Calculated properties

| crystal | space group | method | remark | formation energy from the elements [eV atom⁻¹] |
|---|---|---|---|---|
| Ga5 Sc1 Zn1 | P4/mmm | DFT (PBEsol) | - | -0.2 |
| Cl2 Cs1 I1 Li2 | P2<sub>1</sub>/m | MACE-MPA-0 (machine-learned potential) | - | -1.8 |
| Au3 In8 Ni1 | Pm-3m | rSCAN | doubtful: it includes the strain energy of another functional's geometry | -0.3 |
| PbGe4 | R3m | MS2 | - | 0.2 |
| Ge1 O7 Si1 Sn1 Ti1 | P1 | DFT (PBEsol) | - | -2.3 |
| Ba1 Br2 Ca1 F2 | P4mm | MS1 | - | -3.1 |
| Pt1 S3 Te1 Zr1 | P3m1 | SG4 | doubtful: it includes the strain energy of another functional's geometry | -0.9 |
| Cd1 F6 Si1 | R-3 | RPA@r2SCAN | - | -3.0 |
| SnGe8C3 | Pmm2 | PET-MAD-S 1.6 (machine-learned potential) | - | 0.8 |
| C2 Nb1 Ta1 | P-6 | PET-MAD-S 1.6 (machine-learned potential) | - | -0.3 |
| Ge1 Ni1 Pd1 | P4/nmm | BEEF-vdW | - | -0.4 |
| Ga1 Nb2 Ti1 | P4<sub>2</sub>/mmc | HSE06 hybrid DFT | - | -0.3 |
| Ag2LiSbTe4 | I-42m | HSE06 hybrid DFT | - | -0.3 |
| Pd2 Pt1 Si2 | P4/mbm | HSE06 hybrid DFT | doubtful: it includes the strain energy of another functional's geometry | -0.7 |
| BaNbNO2 | P4mm | SCAN+rVV10 | - | -2.6 |
| As1 Ca1 H1 Zn1 | R-3m | DFT-LDA | doubtful: it includes the strain energy of another functional's geometry | -0.7 |